DFT results

We ran r2SCAN+rVV10 on a slab model of the tetragonal HfO$_2$ (112) surface (P42/nmc, free-standing, 8 cation layers) (indexed on a 3.6 × 3.6 × 5.2 Å cell, in-plane lattice relaxed, with areas as cut, bare) (remark: not checked against measurements; the film left that phase as it relaxed, and what it became depends on the search) and found that its mean cation Bader charge in cation layer 1 (counted from the surface, mean of both faces) is 2.61 e, its mean cation Bader charge in cation layer 2 (counted from the surface, mean of both faces) is 2.64 e, its mean cation Bader charge in cation layer 3 (counted from the surface, mean of both faces) is 2.66 e and its mean cation Bader charge in cation layer 4 (counted from the surface, mean of both faces) is 2.65 e. When an O atom (bonded to 4 Ga; 2.63 Å from the defect) at interstitial H (charge +1; as a hydroxyl; nearest metals Ga at 2.4 Å, Ga at 2.5 Å, In at 2.7 Å, Ga at 2.8 Å and Ga at 3.0 Å) in amorphous indium gallium oxide with an atomic In:Ga ratio of 1:5 is calculated with LAK on r2SCAN geometries (remark: such values missed their lab check; a learned potential made the glass), the quadrupole coupling C_Q of ¹⁷O is -2.55 MHz.